low-density non-crystalline InGaZnO4 (mass density 5.24 g/cm³), In atom (bonded to 5 O; 2.70 Å from the defect) at interstitial H (charge -1; as H on metal; nearest metals Ga at 1.6 Å, Ga at 2.5 Å, In at 2.7 Å, Ga at 3.2 Å and Ga at 3.8 Å) by DFT (r2SCAN) (remark: such values missed their lab check, which had only other elements; a learned potential made the glass; usually not the lowest form at this charge) -> ¹¹⁵In nuclear quadrupole coupling constant (C_Q) 137 MHz, η_Q 0.34